Q: What does r2SCAN give for H at the coincidence interface of Al(111) with Ti-terminated TiN(111) (most stable interstitial site, one solute atom per 0.90 nm², matched at 13:12 surface cells, rotated by 16.1°, TiN strained by -1.7% and -1.7%) (remark: not checked against measurements; an idealized interface, with no sites tried inside the TiN)?
A: The segregation energy from an interstitial site in bulk Al (negative if bound) is -0.73 eV.